compound & space group & system & method & remark & result \\
\hline
MoV2Nb & C2 & - & HSE06 & - & electronic density of states near the Fermi level (within about 0.4 eV) 0.839 states/eV per atom; energy relative to the composition-weighted average of V3Mo and Nb3Mo in their Immm forms 51.23 meV per atom \\
ordered Si1.5Ge0.5C3 & Cm & under biaxial strain of -1.5% in the (100) plane & RS-DDH & - & theoretical band-gap energy 1.3 eV \\
Cu3Cs3As2 & R-3m & - & DSH & - & theoretical band-gap energy 2.6 eV \\
ordered Sn0.125Si0.875 & R3 & - & PBEsol & - & volume per atom 19 Å³ per atom \\
Mo2HfO8 & P-3m1 & - & MVS & - & electron effective mass m* 0.91 m₀ \\
V2MgO6 & C2/m & -3.6% axial strain in the [100] direction & evGW0@r2SCAN & doubtful: a label or description may not fit the structure that was computed & theoretical Eg^dir 5.499 eV \\
ordered In0.5Al0.5P & P-4m2 & 1.5 GPa & HSE06 & - & cell parameter a 3.993 angstrom; c lattice constant 11.31 angstrom; crystal density 3.752 g/cm³; mean nearest-neighbour (NN) spacing 2.428 angstrom; shortest In–neighbor distance in the first coordination shell 2.511 angstrom; distance from indium to the furthest atom in its first coordination sphere 2.520 angstrom \\
Bi2Os & Pnnm & - & mTASK & doubtful: the gap is so narrow that the bands may be crossed or inverted & theoretical band-gap energy 0.1 eV \\